Compound; Case; Functional; Remark; Segregation energy from its most stable site in bulk Ru (negative if bound) [eV]
hcp Ru asymmetric 70° GB (10 -6 -4 1)/(8 -6 -2 -9) with interstitial F; site ranked 26 of 79 from the most stable by a learned potential, 0.99 solute atoms per nm²; GGA-PBEsol; "not checked against measurements; it moved off that site as it relaxed"; -2.21